Simulation summary

hexagonal ordered In₀.₅Ga₀.₅S (P6₃mc, hexagonal), +3% biaxial strain in the (0001) plane, other dimensions held | PBE+D3(BJ) | direction-averaged hole mass mh (harmonic mean): 0.265 m_e | strain energy Es: 13.48 meV/atom | average in-plane stress (σxx + σyy)/2 (tensile > 0): 2.955 GPa
Hf3ZrS4Se4 (P3m1), +2.4% biaxial strain in the (0001) plane, other dimensions held | DFT-PBE | direction-averaged hole mass mh (harmonic mean): 0.679 m_e